Simulation summary

| Compound | Symmetry | Method | Remark | Photon energy at which the direct absorption coefficient reaches 1 μm⁻¹ [eV] | Computed optical absorption onset relative to Eg [eV] | Photon energy at which the direct absorption coefficient reaches 10 μm⁻¹ [eV] | α_dir(589 nm) [per μm] | η_max of an ideal 0.5 μm thick solar cell (direct transitions only) [%] |
|---|---|---|---|---|---|---|---|---|
| LiTl3Mo2O8 | P63mc, hexagonal | r²SCAN shifted to the HSE06 gap | - | 4.78 | 0.08 | 4.87 | 0.00 | 0.0 |
| C16H17N3O3 | P-1, triclinic | r²SCAN+rVV10 shifted to the HSE06 gap | - | 4.56 | 0.03 | 4.59 | 0.00 | 0.0 |
| PdB2O4 | I-42d, tetragonal | r²SCAN shifted to the HSE06 gap | - | 3.36 | 0.44 | 3.93 | 0.00 | 2.0 |
| MnFeBr4 | C2/m, monoclinic | r²SCAN+U+rVV10 shifted to the HSE06 gap | - | 3.63 | 0.45 | 5.23 | 0.00 | 0.7 |
| Na3GaS3 | P21/c, monoclinic | r²SCAN shifted to the HSE06 gap | - | 4.07 | 0.09 | 4.56 | 0.00 | 0.0 |
| ZnRe2O8 | P-3m1 | r²SCAN+rVV10 shifted to the HSE06 gap | - | 5.65 | 0.07 | 5.72 | 0.00 | 0.0 |
| CsYMgS3 | Cmcm, orthorhombic | r²SCAN+rVV10 shifted to the HSE06 gap | - | 3.97 | 0.09 | 4.32 | 0.00 | 0.0 |
| ordered Cs1.5K0.5AgH3 | P-3m1, trigonal | r²SCAN+rVV10 shifted to the HSE06 gap | - | 3.44 | 0.35 | 3.74 | 0.00 | 1.3 |
| CsCl5 | C2/m, monoclinic | r²SCAN+rVV10 shifted to the HSE06 gap | - | 3.75 | 0.24 | 3.85 | 0.00 | 0.4 |
| Na4FeAl3O8 | P1 | r²SCAN+U shifted to the HSE06 gap | - | 5.19 | 0.32 | 5.29 | 0.00 | 0.0 |
| MgZnS2 | P-4m2 | r²SCAN shifted to the HSE06 gap | - | 3.83 | 0.02 | 4.84 | 0.00 | 0.2 |
| C5H7ClNO4PZn | P21/c, monoclinic | r²SCAN+rVV10 shifted to the HSE06 gap | - | 4.81 | 0.01 | 5.01 | 0.00 | 0.0 |
| TlAl(CO3)2 | R-3, rhombohedral | r²SCAN shifted to the HSE06 gap | - | 5.54 | 0.18 | 5.57 | 0.00 | 0.0 |
| Cs2PbV2O7 | R-3m, rhombohedral | r²SCAN shifted to the HSE06 gap | - | 4.50 | 0.05 | 4.97 | 0.00 | 0.0 |
| KMn(HCO2)3 | C2/c | r²SCAN+U shifted to the HSE06 gap | - | 5.14 | 0.04 | 5.41 | 0.00 | 0.0 |
| TlCoScCl6 | C2 | r²SCAN+U+rVV10 shifted to the HSE06 gap | - | 4.02 | 0.10 | 4.68 | 0.00 | 0.0 |
| TbDyS2Cl2 | Pmm2, orthorhombic | r²SCAN+rVV10 shifted to the HSE06 gap | 4f levels left out | 4.28 | 0.51 | 4.43 | 0.00 | 0.0 |
| FeGa2(PO4)3 | C2, monoclinic | r²SCAN+U shifted to the HSE06 gap | - | 4.52 | 0.00 | 4.76 | 0.00 | 0.0 |
| NaLiCO3 | P-6, hexagonal | r²SCAN shifted to the HSE06 gap | - | 7.35 | 0.81 | 8.39 | 0.00 | 0.0 |
| RbMgRhF6 | Imma | r²SCAN shifted to the HSE06 gap | - | 3.97 | 0.23 | 4.37 | 0.00 | 0.0 |
| La3O2F5 | Pnma | r²SCAN shifted to the HSE06 gap | - | 7.05 | 0.03 | 7.27 | 0.00 | 0.0 |
| C12H11ClN4O | P-1 | r²SCAN+rVV10 shifted to the HSE06 gap | - | 3.65 | 0.04 | 3.75 | 0.00 | 0.7 |
| C13H14ClNO2S2 | P21, monoclinic | r²SCAN+rVV10 shifted to the HSE06 gap | - | 3.68 | 0.09 | 4.03 | 0.00 | 0.7 |
| CsTlAg2Cl4 | I222 | r²SCAN shifted to the HSE06 gap with spin–orbit coupling | - | 3.99 | 0.66 | 4.54 | 0.00 | 0.1 |